First-principles data

Task: estimate the RPBE result for S transport along the coincidence interface of Cu(111) with TaN(0001) of WC type, N-terminated (near-coincidence 4:3 cell, rotated through 30°, TaN layer under -0.6% and -0.6% in-plane strain) (remark: the same calculation in r2SCAN missed its lab check; an idealized interface).
Answer: segregation energy, E_seg, with respect to the most stable bulk site in Cu (negative for attraction) -0.12 eV

Q: What does r2SCAN give for a H interstitial defect adjacent to a Si vacancy (H(i)–V(Si)) in alpha-quartz O2Si (net spin moment: 2 μB for charge +1, 1 μB for charge 0) (remark: from an extrapolated curve; such values missed their lab check)?
A: The Franck–Condon energy E_FC in final charge state +1, from the ground-state geometry of initial charge state 0 is 2.33 eV.

Q: What does r²SCAN+rVV10 give for a top Ga atom (originally bonded to 3 O) carrying 3 OiPr (the surface has 3 H on its O atoms) on bare β-Ga2O3(010) (1.37 nm² cell) (remark: the surface is metastable, as it has a lower form)?
A: The atomic charge of Ga from Bader analysis is 1.98 e, the total Bader charge on the ligands is -1.95 e, the Δz(Ga), outward positive is 1.66 Å, the bond length from the Ga atom to its nearest bonded surface atom is 1.87 Å and the remaining back-bond count of the Ga atom to the surface is 2.

Task: estimate the ωB97X-D3(BJ) result for the transition state of the gas-phase oxygen transfer Rh(C2H4)2(acac) + N2O → RhO(C2H4)2(acac) + N2 (triplet path; acac: acetylacetonate).
Answer: imaginary frequency magnitude 567 cm-1, Hirshfeld charge of the first reactant fragment 0.41 e and net unpaired spin population on the atoms from the first reactant 0.79

Task: estimate the r²SCAN+rVV10 result for a C atom (in C8H24N4Ta; bonded to 3 H and N; one of 8 alike) of the adsorbed product of the step O-H* + Ta(NMe2)5 → O-Ta(NMe2)4* + HNMe2 on Ge(100)(2×1) with 0.5 ML OH and 0.5 ML H paired on each dimer, with OH confined to one side of the row (0.78 nm⁻² coverage) (remark: the product may have lower forms).
Answer: C-H bond length (min) 1.09 Å, max. C-H bond distance 1.10 Å, C-N bond distance 1.45 Å and height along the surface normal, measured from the adsorbate-free slab's topmost heavy atom 3.1 Å

Q: What does HISS give for a Mg substitutional on Si adjacent to a Mg substitutional on Si (Mg(Si)–Mg(Si)) in 4H-CSi (P6_3mc, #186) (kk configuration on Si sites, total magnetic moment 2 μ_B for q = -2 and 1 μ_B for q = -3) (remark: the spin is unsure; the pair isn't bound at some charges; from an extrapolated curve; such barriers missed their lab check, and real ones can be far lower)?
A: The height of the crossing point above the initial-state minimum in the configuration coordinate diagram, electron capture at q = -2 is 1.06 eV and the ΔE_b for hole capture, q = -3 (classical, from potential energy curves along the configuration coordinate) is 1.29 eV.

Task: estimate the PBEsol on HSE06 geometries result for a Mn substitutional on Hf (Mn(Hf)) in zircon-type HfO4Si (defect charge 0, electron spin 3/2, point symmetry close to C_2v).
Answer: net spin magnetization summed over all Hf sites 0.01 electrons, net spin magnetization summed over all Mn sites 2.83 electrons, net spin magnetization summed over all O sites 0.14 electrons and net spin magnetization summed over all Si sites 0.02 electrons

Task: estimate the B3LYP-D4/C-PCM result for Ti–O scission in TiO2 by NH2OH(aq) (attacking atom: O, cluster model: Ti(OH)3-OTi(OH)3) (microsolvated by 3 extra waters, 1 mol/L etchant, metal binds the entering ligand first) (remark: this method missed its lab check; the metal has fewer neighbors than in many solids, so may react far more easily than its film; the metal may hold too few waters; ωB97M-V's barriers on metals are below measured ones; forms with a further bridge, which can be much lower, were left out).
Answer: rise in G at 25 °C evaluated between the same two points as the ωB97M-V barrier 35.6 kJ mol⁻¹

Q: What does r²SCAN+rVV10 give for Ru-for-Ni substitution at the NiAl(110)‖bilayer-graphene coincidence interface (substitution on the most open Ni site at one solute atom per 1.04 nm², 9:20 surface-cell supercell, twisted 30°, graphene strained by 0.8% and -1.2%) (remark: not checked against measurements; an idealized interface, with no sites tried inside the graphene)?
A: The segregation energy from substitutional solution in the NiAl bulk (negative when the solute is bound) is 0.13 eV.

Task: estimate the HISS result for a Ge dangling bond (backed by three Ge) with P in place of the Ge near the interface of HfO2 on Ge(001) (0.6 Å into the Ge from interface 2, the lower (001) face of Ge against HfO2) (remark: one site in one model; includes a wider rearrangement of the stack; not checked against measurements).
Answer: passivation reaction energy (negative if exothermic) exchanging atoms with black P and Ge (Fermi level at mid-gap of Ge) -0.81 eV

Task: estimate the r²SCAN ΔSCF on r²SCAN+rVV10 geometries result for a surface Ti atom (bonded to 5 O, and to Cl of the adsorbate; 1.6 Å below the adsorbate-free surface's top heavy atom; one of 2 alike) beside intact adsorbed Si(nPr)Cl3 on hydroxylated anatase TiO2(001), with 4.7 terminal OH per nm² (coverage 0.78 per nm²) (remark: its lab check passed, but had no case like this; the real surface's full reconstruction is left out; its calibration, in a metal, may not carry over; less sure for a transition metal in a compound).
Answer: E_B(Ti 2p3/2) (adsorbate-free surface E_vac = 0, calibrated to one experimental line) 463.44 eV

Task: estimate the HSE06 on r²SCAN geometries result for an O atom (bonded to 4 In; 2.87 Å from the defect) at an O vacancy (charge 0; the missing O was bonded to 1 In and 2 Zn; nearest metals Zn at 1.6 Å, Zn at 1.6 Å, In at 1.8 Å, In at 3.1 Å and In at 3.6 Å) in amorphous In-Zn oxide (In:Zn = 5:1) (remark: such values missed their lab check; a learned potential made the glass).
Answer: oxygen-17 quadrupolar coupling C_Q -1.60 MHz

Task: estimate the r2SCAN result for Au on Si's site next to Se on Si's site in diamond cubic Si (Fd-3m) (net spin 1 μB at charge 0 and 0 μB at charge -1) (remark: such energies were too low in their lab check).
Answer: vertical photoionization energy for electron emission from charge state -1 0.12 eV and E_em for hole capture at q = -1 (vertical, if radiative) 0.66 eV

Q: What does HSE06 give for a W substitutional on Hf adjacent to a Sn substitutional on Hf (W(Hf)–Sn(Hf)) in monoclinic HfO2 (charge -1, spin 1/2, about C1 symmetry, nucleus: O with 1 W at 2.12 Å, 2 Hf at 2.14 to 2.21 Å and 1 Sn at 2.38 Å, 2.12 Å from the atom with the most spin) (remark: this charge is never the stable one; may be spin-contaminated)?
A: The ¹⁷O A_iso is 53.2 MHz, the ¹⁷O anisotropic hfi parameter (A∥ − a)/2 is 8.85 MHz, the ¹⁷O quadrupole coupling constant is -1.64 MHz, the asymmetry parameter η is 0.54, the N↑ − N↓ in the atom's Voronoi cell is -0.024 electrons and the local s-channel spin population (PAW-sphere projection) is -0.006 electrons.

Q: What does r²SCAN+rVV10 give for one Ti atom on free-standing monolayer 1H-MoS2 with one S vacancy in the upper face, at 4% biaxial tension (remark: not checked against measurements)?
A: The top-to-bottom penetration barrier (E_b) from the as-landed adsorbed state is 2.74 eV and the energy barrier for penetration through the sheet from below, measured from the landing site is 1.36 eV.

Task: estimate the ωB97X-D3(BJ) result for the product complex of the gas-phase silylation Rh(acac)(cod) + SiHCl3 → Rh(SiCl3)(cod) + Hacac (singlet; Hacac: acetylacetone (enol), acac: acetylacetonate, cod: 1,5-cyclooctadiene).
Answer: entropy relative to the separated reactants at 298 K and 1 bar -159.9 J/(mol K) and Hirshfeld charge of the first reactant fragment 0.20 e

Q: What does LAK on r²SCAN geometries give for an O atom (bonded to 1 Ga and 2 Zn; 3.53 Å from the defect) at an O vacancy holding one H (charge -1; as H on metal; the missing O was bonded to 1 Ga and 3 Zn; nearest metals Zn at 1.9 Å, Zn at 2.0 Å, Ga at 2.1 Å, Zn at 2.7 Å and Ga at 2.8 Å) in amorphous In-Ga-Zn oxide (In:Ga:Zn = 1:3:6) (remark: such values missed their lab check; a learned potential made the glass; metals trap two of the electrons, and in HSE06 such forms are almost never as stable as charge +1)?
A: The oxygen-17 quadrupolar coupling C_Q is 4.53 MHz.

Q: What does r²SCAN+rVV10 give for the band of the symmetric Ti-O stretch of OH bonded to three Ti (mixed with the symmetric Ti-O stretch of O bonded to three Ti; the lower in wavenumber of 2 such; one mode per cell) on TiN(111), with a full layer of O in the places of the next N, and H on one O in three (0.9 nm² cell) (remark: an idealized termination)?
A: The mean bond length ⟨r⟩ of the stretching bonds is 2.130 Å, the longitudinal interatomic force constant (Cartesian IFC) of the bond is 3.4 eV/Å² and the weight of the assigned motion in the band is 79 %.

Task: estimate the RPBE on r²SCAN geometries result for vacancy-assisted Cr migration in Al3Ti (I4/mmm, #139) (starting from an Cr_Al–V_Al pair, whose minimum-energy arrangement puts Cr on the Ti sublattice).
Answer: μ(Cr) in the lowest-energy state 2.26 μ_B

Task: estimate the HSE06-D3(BJ)//r²SCAN+rVV10 with a ωB97M-V cluster correction result for the reaction I* + H* → HI(g) (recombinative desorption) at the two atoms of one dimer (Ge-I and Sn-H) on H/Ge(001)-(2×1), H-covered everywhere but the reaction site (cell cross-section 2.56 nm² parallel to the surface) (remark: not checked against measurements).
Answer: ΔE_rxn (separated products) 2.18 eV, reaction energy to the adsorbed products, before desorption 1.63 eV and desorption energy E_des (gaseous product) 0.55 eV

Q: What does r²SCAN + Landauer transport give for Ti at the grain boundary of a Σ5 (001) twist bicrystal of fcc Ir (on Ir sites, solute coverage 2.71 atoms/nm²) (remark: this method missed its lab check on pure metals' clean boundaries; may not be converged)?
A: The additional specific resistance due to the solute is 0.164 fΩ m², the resistance-area product is 0.768 fΩ m², the average electron reflection coefficient is 60.9 % and the Landauer conductance per unit area is 0.7929 ×10¹⁵ S/m².

Task: estimate the PBEsol on r²SCAN geometries result for Ru on Rh's site in RhSi (Pnma) (remark: not checked against measurements).
Answer: defect formation energy of dissolved Ru, chemical potentials fixed by bulk Ru and bulk Rh 0.51 eV

Task: estimate the r²SCAN with semicore states result for an In atom (bonded to 6 O at 2.06 to 2.39 Å) in amorphous InGaO_x (In/Ga = 1/5) (defect-free, melt-quenched sample 4) (remark: such values missed their lab check, which had only other elements; a learned potential made the glass; the sign means little, as η is near 1).
Answer: ¹¹⁵In quadrupolar coupling constant C_Q -213 MHz

Q: What does r2SCAN give for F at the coincidence interface of Ir(111) with β-Si3N4(0001) (one solute atom per 1.60 nm², matched at 25:3 surface cells, rotated by 30°, Si3N4 strained by 3.2% and 3.2%) (remark: this method missed its lab check; an idealized interface, with no sites tried inside the Si3N4; the fracture surfaces are metastable; may not be fully relaxed; includes a transfer of charge that parted faces wouldn't have)?
A: The effect of solute on work of separation, per solute atom, Rice-Wang (positive = cohesion-enhancing, negative = embrittling), Si3N4-side fracture surface carrying the solute is -1.86 eV and the segregation-induced change in W_sep per unit area (solute staying on the Si3N4 fracture surface) is -0.19 J m-2.

Task: estimate the r2SCAN result for a Ga atom (bonded to 4 O; 3.29 Å from the defect) at interstitial H (charge +1; as a hydroxyl; nearest metals Zn at 2.3 Å, Zn at 2.4 Å, Ga at 2.6 Å, Zn at 2.7 Å and Zn at 3.1 Å) in amorphous Ga-Zn oxide (Ga:Zn = 1:2) (remark: such values missed their lab check; a learned potential made the glass; includes a lasting rearrangement of the glass).
Answer: ⁷¹Ga NMR quadrupolar coupling parameter C_Q 24.9 MHz and electric field gradient asymmetry parameter 0.20

Task: estimate the r²SCAN ΔSCF on r²SCAN+rVV10 geometries result for a surface Cu atom (bonded to 8 Cu, and to O of the adsorbate; 0.1 Å above the adsorbate-free surface's top heavy atom; one of 4 alike) beside intact adsorbed OH on bare Cu(100) (coverage 0.99 per nm²).
Answer: Cu 2p3/2 core-level binding energy (CLBE, Fermi-level reference, aligned to one measured peak) 932.38 eV, E_B(Cu 2p3/2) − E_B(substrate Cu 2p3/2) -0.42 eV, initial-state contribution to the substrate-referenced copper 2p3/2 binding-energy shift -0.68 eV and ΔBE_final(Cu 2p3/2) vs. substrate peak 0.26 eV

Q: What does LDA give for an SnS-type monolayer of SnGeS2 (Ge and S above, Sn and S below) (in a form that is relaxed from a start with the two planes slid opposite ways, and the metals close together between the chalcogens, on the polar form's lattice) (remark: not checked against measurements)?
A: The ΔE vs. the polar structure is 256.87 meV per 4-atom cell.

Q: What does PBEsol give for Pd at the Σ19 (116) symmetric tilt grain boundary about [1-10] in bcc Mo (areal solute density 1/0.61 nm⁻²) (remark: only its sign in r2SCAN was checked against measurements)?
A: The free-surface minus interface segregation energy per solute atom (Rice-Wang, negative = embrittling), with the solute at its as-cleaved surface site is -0.53 eV.

Q: What does RPBE//r²SCAN+rVV10 give for the reaction GeH3(g) + H* → GeH4(g) (abstraction by a radical) at a surface Ge atom next to Ge on H-passivated Si(001)-2×1 (calculated in a cell of 2.36 square nanometers) (remark: r2SCAN+rVV10 missed its lab check on barriers; no saddle was found)?
A: The overall activation energy (maximum energy increase from any state to any later state, including desorption) is 0.00 eV.

Q: What does r²SCAN on HSE06 geometries give for Sn at a substitutional site adjacent to Mg at a substitutional site (Sn(C)–Mg(C)) in cubic diamond (C) (charge +2, spin 1, about C3v symmetry, nucleus: C with 4 C at 1.50 to 1.55 Å, 1.5 Å from the atom with the most spin, mean of 3 alike) (remark: probably depends on the cell's size)?
A: The N↑ − N↓ in the atom's Voronoi cell is 0.004 electrons.

Q: What does HISS give for an O vacancy with added 2 H near the interface of Al2O3 on GaN(0001) (2.7 Å into the amorphous Al2O3 from interface 1, the Ga face, (0001), of GaN against Al2O3) (remark: one site in one model; one charge is only metastable; the same calculation in HSE06 missed its lab check)?
A: The thermodynamic charge-state transition energy (+2/+1) from the valence band top of GaN is 4.57 eV.

Q: What does PBEsol on r²SCAN geometries give for a Nb substitutional on Si (Nb(Si)) in IrSi (Pnma, #62) (remark: not checked against measurements)?
A: The defect formation energy of dissolved Nb, chemical potentials fixed by bulk Nb and bulk Si is 1.73 eV.